formula & system & theory & remark & result \\
\hline
Cl-covered m-HfO₂(1̄11) (terminal: 2.3 nm⁻², bridging: 6.9 nm⁻²) & butanethiol adsorbed, 1.31 nm² cell, gas at 10 Pa & transition-state theory on optB88-vdW//r2SCAN+rVV10 & not checked against measurements; includes the strain of a crowded layer & log10 of the equilibrium fractional coverage by the intact molecule, ignoring reactions (250 °C) -7.4 \\
amorphous Al2O3 with 7.2 OH per nm² & (1-ethyl-1,4-cyclohexadiene)(ethylbenzene)ruthenium adsorbed, 1.11 nm² cell, gas at 10 Pa & transition-state theory on r2SCAN+rVV10 & not checked against measurements; one patch of a glass that a learned potential made; the slab has a lower form & log10 of the equilibrium fractional coverage by the intact molecule, ignoring reactions (250 °C) -3.9 \\
Mo(110) (clean surface) & tricarbonyl(trimethylenemethane)ruthenium adsorbed on a full inhibitor layer of butanal (bound by butanal → C4H7O* + ½ H2; 5.9 per nm²), 1.54 nm² cell, gas at 10 Pa & transition-state theory on rev-vdW-DF2//r2SCAN+rVV10 & not checked against measurements; with estimated vibrations & log10 of the equilibrium fractional coverage by the intact molecule, ignoring reactions (250 °C) -10.9 \\
Pt(111) (clean surface) & MoO2Cl2 adsorbed on a full inhibitor layer of bis(dimethylamino)dimethylsilane (bound by SiMe2(NMe2)2 → SiC6H17N2* + ½ H2; 1.2 per nm²), 1.67 nm² cell, gas at 10 Pa & transition-state theory on optB88-vdW//r2SCAN+rVV10 & not checked against measurements; with estimated vibrations & log10 of the equilibrium fractional coverage by the intact molecule, ignoring reactions (400 °C) -3.4 \\
bare W(110) & methoxo(methyl)bis(methylcyclopentadienyl)hafnium adsorbed on a full inhibitor layer of butanal (bound by butanal → C4H7O* + ½ H2; 4.0 per nm²), less one molecule per cell,, 1.48 nm² cell, gas at 10 Pa & transition-state theory on optB88-vdW//r2SCAN+rVV10 & not checked against measurements; with estimated vibrations & log10 of the equilibrium fractional coverage by the intact molecule, ignoring reactions (250 °C) -3.1 \\
H/O/TiN(111) with a full O layer on the next-layer N sites and an H:O ratio of 1:3, H sitting on O & bis(cyclopentadienyl)dihydridomolybdenum adsorbed, 0.93 nm² cell, gas at 10 Pa & transition-state theory on r2SCAN+rVV10 & not checked against measurements & log10 of the equilibrium fractional coverage by the intact molecule, ignoring reactions (250 °C) -3.9 \\
Ru(0001) (clean surface) & tricarbonyl(trimethylenemethane)ruthenium adsorbed on a full inhibitor layer of benzenethiol (bound by PhSH → C6H5* + S* + ½ H2; 1.9 per nm²), 1.57 nm² cell, gas at 10 Pa & transition-state theory on rev-vdW-DF2//r2SCAN+rVV10 & not checked against measurements; it binds more strongly between the inhibitors; rates may be too high at low temperature; with estimated vibrations & log10 of the equilibrium fractional coverage by the intact molecule, ignoring reactions (250 °C) -9.4 \\
Cu(111) (clean surface) & tricarbonyl(trimethylenemethane)ruthenium adsorbed on a full inhibitor layer of aniline (bound by aniline → C6H6N* + ½ H2; 5.4 per nm²), less one molecule per cell,, 1.48 nm² cell, gas at 10 Pa & transition-state theory on r2SCAN+rVV10 & not checked against measurements; with estimated vibrations & log10 of the equilibrium fractional coverage by the intact molecule, ignoring reactions (250 °C) -9.9 \\
a-InGaZnO₄ with an OH site density of 6.9 sites/nm² & HfCl4 adsorbed on a full inhibitor layer of (dimethylamino)trimethylsilane (bound by SiMe3(NMe2) + H* → SiC3H9* + C2H7N; 3.4 per nm²), 1.16 nm² cell, gas at 10 Pa & transition-state theory on HSE06-D3(BJ)//r2SCAN+rVV10 & not checked against measurements; one patch of a glass that a learned potential made; the slab has a lower form; with estimated vibrations & log10 of the equilibrium fractional coverage by the intact molecule, ignoring reactions (250 °C) -8.8 \\
a-SiO₂ with an OH site density of 4.1 sites/nm² & MoO2Cl2 adsorbed on a full inhibitor layer of butyltrihydroxysilane (bound by Si(nBu)(OH)3 + H* → SiC4H11O2* + H2O; 2.8 per nm²), less one molecule per cell,, 1.45 nm² cell, gas at 10 Pa & transition-state theory on HSE06-D3(BJ)//r2SCAN+rVV10 & not checked against measurements; one patch of a glass that a learned potential made; the slab has a lower form; with estimated vibrations & log10 of the equilibrium fractional coverage by the intact molecule, ignoring reactions (400 °C) -6.5 \\
Co(0001) (clean surface) & H2 adsorbed, 0.84 nm² cell, gas at 10 Pa & transition-state theory on r2SCAN+rVV10 & - & log10 of the equilibrium fractional coverage by the intact molecule, ignoring reactions (250 °C) -6.2 \\
amorphous Si₃N₄ film surface with NH₂ and NH site densities of 4.3 and 4.3 nm⁻², respectively & MoO2Cl2 adsorbed on a full inhibitor layer of pinacolborane (bound by HBpin + H* → BC6H12O2* + H2; 1.7 per nm²), 1.16 nm² cell, gas at 10 Pa & transition-state theory on HSE06-D3(BJ)//r2SCAN+rVV10 & not checked against measurements; one patch of a glass that a learned potential made; the slab has a lower form; with estimated vibrations & log10 of the equilibrium fractional coverage by the intact molecule, ignoring reactions (400 °C) -6.2 \\
clean C54-TiSi₂(001) & tetrakis(dimethylamido)hafnium adsorbed on a full inhibitor layer of pyridine (bound by pyridine → C5H4N* + H*; 3.8 per nm²), 1.57 nm² cell, gas at 10 Pa & transition-state theory on rev-vdW-DF2//r2SCAN+rVV10 & not checked against measurements; the slab has a lower form; with estimated vibrations & log10 of the equilibrium fractional coverage by the intact molecule, ignoring reactions (250 °C) -10.3 \\
Si(100)-(2×1), with one Cl on each dimer atom & Si2H6 adsorbed, 1.18 nm² cell, gas at 10 Pa & transition-state theory on r2SCAN+rVV10 & not checked against measurements; a lower, reacted state exists & log10 of the equilibrium fractional coverage by the intact molecule, ignoring reactions (250 °C) -9.2 \\
Ge(100)-(2×1), with one H on each dimer atom & GeCl4 adsorbed, 1.28 nm² cell, gas at 10 Pa & transition-state theory on rev-vdW-DF2//r2SCAN+rVV10 & not checked against measurements & log10 of the equilibrium fractional coverage by the intact molecule, ignoring reactions (250 °C) -9.6 \\